Y2Pd2Al (C2/c, monoclinic) was studied in DFT-r2SCAN, where its energy of formation equals -0.89 eV/atom.